DFT results

[optB88-vdW//rev-vdW-DF2] cyclo[CH2CH2CH2CH2CH2CH] adsorbate on the Si-terminated (112) facet of tetragonal WSi2 (remark: the same calculation in rev-vdW-DF2 missed its lab check): E_f (vs. CH4(g), H2(g)) = 3.00 eV
[HISS] nitrogen substituting for oxygen in amorphous InGaZnO4 generated with a cooling rate of 270 K/ps, EF at CBM, vs. ½N2 and ½O2, original O-site coordination: 1 Ga (1.82 Å) + 2 In (2.14, 2.32 Å) (remark: a learned potential made the glass; not checked against measurements, and a related check on crystals missed; one site in one model): energy required to form the defect in charge state +1 = 5.46 eV, energy required to form the defect in charge state -1 = 3.41 eV
[DFT (r2SCAN)] O-site N in amorphous In-Zn mixed oxide ([In]:[Zn] = 2:1), at an O site with original In–O bond lengths of 2.09, 2.09 and 2.12 Å, EF at the CBM, referenced to ½N2 and ½O2 (remark: a learned potential made the glass; not checked against measurements, and a related check on crystals missed; one site in one model; includes a lasting rearrangement of the glass): energy required to form the defect in charge state -1 = 4.75 eV
[r2SCAN+rVV10//rev-vdW-DF2] CCCCC adsorbed on the Rh (111) facet (remark: the same calculation in rev-vdW-DF2 missed its lab check; the slab's lower magnetic state isn't used): E_f (vs. CH4(g), H2(g)) = 9.12 eV